First-principles data

1. In2PAs (I-42d): PET-OMAD-S (machine-learned potential) isotropic shear modulus μ (Hill approximation) 28.64 GPa, VRH Young's modulus 74.01 GPa, second-order elastic constant C11 83.73 GPa, second-order elastic constant C12 47.19 GPa, second-order elastic constant C13 47.34 GPa, second-order elastic constant C33 83.55 GPa
2. In2GaSb3 (Imm2): PW91 (remark: doubtful) isotropic shear modulus μ (Hill approximation) 21.65 GPa, VRH Young's modulus 55.04 GPa, Poisson's ratio νH in the Hill approximation 0.271, Vickers hardness (empirical model) 3.270 GPa, longitudinal acoustic velocity (polycrystalline average) 3.602 km/s, aggregate shear-wave velocity VS 2.019 km/s
3. Na3AsSe4 (P-421c): PET-MAD-S 1.6+D3(BJ) (machine-learned potential) isotropic shear modulus μ (Hill approximation) 9.92 GPa, VRH Young's modulus 25.90 GPa, second-order elastic constant C11 44.17 GPa, second-order elastic constant C12 14.71 GPa, second-order elastic constant C13 14.20 GPa, second-order elastic constant C33 29.51 GPa
4. WO3 (Cmcm): PBE+U isotropic shear modulus μ (Hill approximation) 64.51 GPa, VRH Young's modulus 169.0 GPa, Poisson's ratio νH in the Hill approximation 0.310, longitudinal acoustic velocity (polycrystalline average) 5.914 km/s, aggregate shear-wave velocity VS 3.104 km/s, θD^el 425.1 K [measured: WO3 (phase not stated): Debye temperature 380 K (1 to 55 K, calorimetric, heat capacity)]
5. Mg2Na4Se3S (Fmm2): GGA-PBEsol isotropic shear modulus μ (Hill approximation) 10.78 GPa, VRH Young's modulus 28.22 GPa, highest Gamma-point phonon wavenumber of the calculated cell 310.7 cm-1, mixing energy relative to Na2MgSe2 and Na2MgS2 in the P-4m2 structure 1.333 meV/atom, Poisson's ratio νH in the Hill approximation 0.309, longitudinal acoustic velocity (polycrystalline average) 3.928 km/s
6. Al4GaInN6 (Pm): SevenNet-0+D3(BJ) (machine-learned potential) isotropic shear modulus μ (Hill approximation) 91.50 GPa, VRH Young's modulus 236.8 GPa, highest Gamma-point phonon wavenumber of the calculated cell 760.1 cm-1, mixing energy relative to GaAl2N3 and InAl2N3 in the Pm structure 12.84 meV/atom
7. Pb3Sn3S3Te2Se (Cm): GGA-PBEsol (remark: doubtful) isotropic shear modulus μ (Hill approximation) 27.32 GPa, VRH Young's modulus 68.66 GPa, Poisson's ratio νH in the Hill approximation 0.257, longitudinal acoustic velocity (polycrystalline average) 3.433 km/s, aggregate shear-wave velocity VS 1.964 km/s, θD^el 215.2 K
8. HfZrN2 (P-6m2): PET-OMAD-S (machine-learned potential) isotropic shear modulus μ (Hill approximation) 149.3 GPa, VRH Young's modulus 369.8 GPa, second-order elastic constant C11 444.8 GPa, second-order elastic constant C12 148.9 GPa, second-order elastic constant C13 119.5 GPa, second-order elastic constant C33 458.1 GPa
9. Ag2La6SiGeS14 (P3): PET-MAD-S 1.6+D3(BJ) (machine-learned potential) isotropic shear modulus μ (Hill approximation) 31.09 GPa, VRH Young's modulus 80.50 GPa, highest Gamma-point phonon wavenumber of the calculated cell 537.7 cm-1, mixing energy relative to La3AgSiS7 and La3AgGeS7 in the P63 structure -0.020 meV/atom, Poisson's ratio νH in the Hill approximation 0.295, longitudinal acoustic velocity (polycrystalline average) 4.673 km/s
10. AlScIn4N6 (Cm): MACE-MPA-0 (machine-learned potential) isotropic shear modulus μ (Hill approximation) 53.57 GPa, VRH Young's modulus 140.1 GPa, highest Gamma-point phonon wavenumber of the calculated cell 642.6 cm-1, mixing energy relative to In2AlN3 and In2ScN3 in the Cmc21 structure 11.47 meV/atom, Poisson's ratio νH in the Hill approximation 0.307, longitudinal acoustic velocity (polycrystalline average) 5.791 km/s
11. InSc2YN4 (I-4m2): PET-OMat-S (machine-learned potential) isotropic shear modulus μ (Hill approximation) 112.4 GPa, VRH Young's modulus 275.3 GPa, second-order elastic constant C11 293.8 GPa, second-order elastic constant C12 96.64 GPa, second-order elastic constant C13 105.1 GPa, second-order elastic constant C33 299.9 GPa
12. CdAs2 (I4122): GGA-PBEsol isotropic shear modulus μ (Hill approximation) 20.33 GPa, VRH Young's modulus 52.99 GPa, second-order elastic constant C11 50.77 GPa, second-order elastic constant C12 38.41 GPa, second-order elastic constant C13 36.56 GPa, second-order elastic constant C33 90.80 GPa
13. Li3In2CoO6 (C2/m): GGA-PBEsol isotropic shear modulus μ (Hill approximation) 55.68 GPa, VRH Young's modulus 143.5 GPa, highest Gamma-point phonon wavenumber of the calculated cell 535.8 cm-1, mixing energy relative to LiCoO2 and LiInO2 in the R-3m structure 38.62 meV/atom, Poisson's ratio νH in the Hill approximation 0.288, longitudinal acoustic velocity (polycrystalline average) 5.771 km/s
14. WMoIn2As2 (C2/m): PET-OMat-S (machine-learned potential) isotropic shear modulus μ (Hill approximation) 50.19 GPa, VRH Young's modulus 128.6 GPa, Poisson's ratio νH in the Hill approximation 0.281, longitudinal acoustic velocity (polycrystalline average) 4.059 km/s, aggregate shear-wave velocity VS 2.241 km/s, θD^el 282.3 K
15. chernovite (YAsO4): GGA-PBE isotropic shear modulus μ (Hill approximation) 53.79 GPa, VRH Young's modulus 140.8 GPa, second-order elastic constant C11 212.3 GPa, second-order elastic constant C12 37.37 GPa, second-order elastic constant C13 86.17 GPa, second-order elastic constant C33 298.5 GPa
16. ZnMgO2 (P4/mmm): rigid-ion Morse (force field) isotropic shear modulus μ (Hill approximation) 106.4 GPa, VRH Young's modulus 266.1 GPa, mixing energy relative to ZnO and MgO in the Fm-3m structure 3.407 meV/atom, Poisson's ratio νH in the Hill approximation 0.251, longitudinal acoustic velocity (polycrystalline average) 7.669 km/s, aggregate shear-wave velocity VS 4.423 km/s